First-principles data

mBEEF predicts that triclinic MnAsSe2S2 [P-1] (remark: doubtful: it includes the strain energy of another functional's geometry) has a formation energy from the elements of -0.28 eV atom⁻¹.
SCAN+rVV10 gives Mo3Si5C8 [R3m] (remark: doubtful: it includes the strain energy of another functional's geometry) a formation energy from the elements of 0.13 eV atom⁻¹.
SevenNet-0 (machine-learned potential) predicts that triclinic niobium silver fluoride (Nb2AgF12) [P-1] (remark: doubtful: it includes the strain energy of another functional's geometry) has a formation energy from the elements of -2.57 eV atom⁻¹.
vdW-DF2 gives Pt3Cu [P4/mmm] (remark: doubtful: it includes the strain energy of another functional's geometry) a formation energy from the elements of 0.09 eV atom⁻¹.